We ran transition-state theory on rev-vdW-DF2//r²SCAN+rVV10 on the reaction O-H* + Ru(EtCp)2 → O-Ru(EtCp)* + EtCpH (Ru(EtCp)2 = bis(ethylcyclopentadienyl)ruthenium) at a full inhibitor layer of 3-hexyne (bound by hexyne + H* → C6H11*; 3.1 per nm²) on TiN(111), with a full layer of O in the places of the next N, and H on one O in three (1.62 nm² cell, gas at 10 Pa) (remark: not checked against measurements; from a constrained structure, not a true saddle; with estimated vibrations) and found that its activation energy of the reaction from the adsorbed state, from the local Arrhenius slope at 250 °C is 5.39 eV, its log10 of the surface reaction rate constant relative to the adsorbed state, k in s⁻¹, T = 250 °C is -38.4 and its base-10 logarithm of the reactive sticking coefficient, 250 °C is -52.2.